Calculated properties

BaHBr2 (Pm, no. 6) by DFT-r2SCAN => direction-averaged hole mass m_h (harmonic mean) 3.653 m0, shear modulus (VRH average) 7.34 GPa, Hill-averaged Young's modulus 19.47 GPa, polycrystalline Poisson's ratio ν (Hill average) 0.327, polycrystalline longitudinal sound velocity 2.649 km s⁻¹, transverse elastic wave velocity in the polycrystal 1.344 km s⁻¹
Ir3Co2 (R-3m, no. 166), (10-11) slab, d_slab = 9.2 Å by DFT (LDA) => electron work function 5.08 eV
monoclinic Ga2S3 (Cc), Hf substituting for Ga (site 2 of 2), 1 in 12 by r²SCAN+D3(BJ)-ATM (remark: doubtful: it includes the strain energy of another functional's geometry) => substitution energy E_sub -0.29 eV
Ruddlesden-Popper K3Ni2F7, substitutional Sr on the K site (9-fold site), 1 out of 6 by DD-r²SCANH (remark: not the ground state) => calculated largest gap near E_F 6.257 eV, calculated HOMO-LUMO gap 0.000 eV, total magnetization of the cell 7 μB, maximum site-projected spin moment 1.753 μB
PtPd5 (P-6m2, no. 187) by DFT-r2SCAN => DOS near E_F (about ±0.2 eV) 2.114 states/eV per atom
Sc2Pt3CuSi4 (P-4m2, no. 115), substitutional Co on the Pt site (12-fold site), 1 out of 12 by DFT-r2SCAN => substitution energy E_sub 1.26 eV
La5Se4S (I4/mmm, no. 139), (1 1 0) slab, d_slab = 6.0 Å by mBEEF => DOS near E_F (about ±0.2 eV) 0.438 states/eV per atom
Mg2NiAg (Fm-3m, no. 225) by PET-OMat-S (machine-learned potential) => heat of formation -0.17 eV/atom
TiVGe (P4/nmm, no. 129), (0 0 1) slab, d_slab = 21.0 Å by DFT-PBEsol => surface formation energy 2.14 J/m^2
PbFCl-type GdOCl, substitutional S on the Cl site, 1 out of 8 by DFT-r2SCAN => substitution energy E_sub 3.01 eV
Au3AgIn5 (I-4m2) by DFT-HSE06 => calculated bandgap energy 0.00 eV
BaYCuSe3 (P21/m, no. 11), (0 1 0) slab, d_slab = 6.1 Å by vdW-DF-C09 => ionization energy 4.14 eV
MgTi2Pt2CuZn2 (P-4m2, no. 115), neutral Zn on the Ti site, 32 atoms per supercell by DFT-HSE06 => DOS near E_F (about ±0.4 eV) 0.408 states/eV per atom
Y3Co2Sn3 (C2/m, no. 12) by MACE-MPA-0 (machine-learned potential) => shear modulus (VRH average) 31.66 GPa, Hill-averaged Young's modulus 82.93 GPa, polycrystalline Poisson's ratio ν (Hill average) 0.310, polycrystalline longitudinal sound velocity 4.093 km s⁻¹, transverse elastic wave velocity in the polycrystal 2.149 km s⁻¹, elastic-constant Debye temperature T_D 253.7 K
Ti4MoAl3 (Cm, no. 8), neutral missing Ti atom (next to 2 Al, 2 Mo and 8 Ti), 32 atoms per supercell by r²SCAN+D3(BJ)-ATM => DOS near E_F (about ±0.4 eV) 0.839 states/eV per atom
YSc2Hf3Ir6 (Immm) by DFT-r2SCAN => bulk elastic modulus 190 GPa